Q: What does r2SCAN give for the (001) surface of Pd4S (space group P-421c) (8.3 Å film)?
A: The density of states within about 0.2 eV of the Fermi energy is 0.558 states/eV per atom.

Q: What does PBEsol give for a substitutional bromine impurity at the oxygen site (site 2 of 3) in PbGa₂O₄ (space group Ama2) (dopant: Br, 12.5%)?
A: The lattice parameter a is 9.185 Å, the cell parameter along the b axis is 10.05 Å, the lattice constant c is 5.341 Å, the average distance from the dopant site to its 2 nearest neighbors is 2.574 Å and the lattice volume change on a per-atom basis is 15.96 %.

Q: What does rev-vdW-DF2 give for an ordered In₀.₅Ga₀.₅S(1 0 0) slab (space group Pmn2₁) (3.8 Å thick)?
A: The electron affinity (EA) is 4.44 eV.

Task: estimate the LDA result for a neutral molybdenum-site vacancy in 2H-MoSe₂ ((0001)-oriented, in-plane biaxial strain of +3.6%, supercell size 24 atoms).
Answer: largest on-site spin moment 0.000 μB

Task: estimate the vdW-DF-cx result for zincblende Sn₀.₅Ge₀.₅.
Answer: computed electronic band gap 0.00 eV

Task: estimate the PBE result for a NbMnB₂(0 1 0) slab (space group Amm2) (4.8 Å thick).
Answer: density of states within about 0.2 eV of the Fermi energy 0.753 states/eV per atom, spin polarization P close to the Fermi level -8.36 % and largest on-site spin moment 2.638 μB

Q: What does PBEsol give for a CsCl-type SiRu(1 1 0) slab (6.2 Å thick)?
A: The density of states within about 0.2 eV of the Fermi energy is 0.530 states/eV per atom.

Task: estimate the PBE+D3(BJ) result for a sheet of NbMoS4 (space group Cm) (3 layers).
Answer: density of states within about 0.2 eV of the Fermi energy 0.490 states/eV per atom

Task: estimate the MS2 result for an ordered Al₀.₅Ga₀.₅P₀.₅As₀.₅(0 1 0) slab (space group Pmc2₁) (6.8 Å thick) (remark: doubtful: it includes the strain energy of another functional's geometry).
Answer: surface energy per unit area 0.66 J/m^2

Q: What does vdW-DF-cx give for a neutral Ni-on-Si antisite in Ni2Si (space group Pnma) (24-atom cell, Ni-rich) (remark: doubtful: it includes the strain energy of another functional's geometry)?
A: The formation enthalpy is 0.01 eV.

Q: What does PBEsol give for Cd2SSe (space group R-3m)?
A: The lattice parameter a is 3.901 Å and the lattice constant c is 19.15 Å.

Task: estimate the PBE result for a Sc₂InN₃(1 1 0) slab (space group I4/mmm) (9.2 Å thick).
Answer: electron affinity (EA) 3.02 eV